Calculated properties

Zr3Pd5(110) surface (P4/mmm), 7.3-Å-thick slab
functional: HSE06
remark: doubtful: it includes the strain energy of another functional's geometry
surface energy γ: 1.54 J/m^2

Pb4GeTe5 (I4), (100) surface, 15.0 Å film
functional: HSE06
surface energy γ: 0.19 J/m^2

GdCuO2, (11-20) film, about 7 Å thick (on the ordered crystal's own axes), with Co for the outermost Gd
functional: HISS
E_vac − E_CBM: 3.67 eV

ScSb3Se6 (P1), neutral antisite scandium on the antimony sublattice (site 3 of 3), 30-atom cell, chemical potentials of the pure elements
functional: LDA
remark: doubtful: it includes the strain energy of another functional's geometry
defect formation enthalpy ΔHf: -3.52 eV

Cr3Co (Pm-3n)
functional: PBEsol+DMFT
largest persistent d-electron local moment in the paramagnet: 0.389 Bohr magnetons
max. d-shell μ_inst: 2.023 Bohr magnetons

Bi4O4TeS (Cmmm)
functional: r2SCAN
ρ_calc: 9.171 g/cc
average nearest-neighbor distance: 2.529 Å
lattice parameter along the a axis: 5.549 Å
cell parameter along the b axis: 12.46 Å
cell parameter along the c axis: 5.550 Å
average distance between S and its 20 nearest neighbours: 3.593 Å

KNa2Au3As2 (R-3m), neutral vacancy on the potassium sublattice, 32-atom cell, chemical potentials of the pure elements
functional: r2SCAN+rVV10
defect formation enthalpy ΔHf: 2.16 eV

EuCoGe3 (I4mm)
functional: PBEsol
density of states within about 0.2 eV of the Fermi energy: 0.924 states/eV per atom
spin polarisation in the vicinity of the Fermi level: 63.24 %
largest single-site spin moment (m_max): 6.649 Bohr magnetons

LaSnBi2 (P4/mmm), neutral interstitial tin, 32-atom cell, chemical potentials of the pure elements
functional: PET-OMAD-S (machine-learned potential)
remark: doubtful: the cell, or its vacuum, may be too small for this result
defect formation enthalpy ΔHf: 1.96 eV

Bi2Ge3O9 (P63/m), iridium incorporated on the bismuth sublattice, sublattice concentration 1/4
functional: LDA
remark: doubtful: it includes the strain energy of another functional's geometry
substitution energy: 4.84 eV

MnAl (P4/mmm), lead incorporated on the aluminum sublattice, sublattice concentration 1/16
functional: PBEsol
substitution energy: 2.47 eV

Mo3Te4 (R-3), Cr substituting for Mo, 1 in 12
functional: r2SCAN
calculated largest eigenvalue gap in the neighborhood of the Fermi level: 0.667 eV
calculated energy separation between the highest filled and lowest empty states: 0.028 eV
experimental value: undoped Mo3Te4 (hR15, R-3): band gap = 0 eV (a metal, no gap)

YPt2Cu (P4/mmm), nickel incorporated on the platinum sublattice, sublattice concentration 1/16
functional: r2SCAN
density of states within about 0.4 eV of the Fermi energy: 0.170 states/eV per atom

AuAg2In(100) surface (I-4m2), 4.2-Å-thick slab
functional: PBEsol
work function φ: 4.44 eV

PtGeSb(001) surface (P21/c), 5.8-Å-thick slab
functional: r2SCAN
remark: doubtful: it includes the strain energy of another functional's geometry
surface energy γ: 0.78 J/m^2

Ba4Ca5Se3Te6 (C2)
functional: HSE06
remark: doubtful
electron effective mass m*: 0.38 mₑ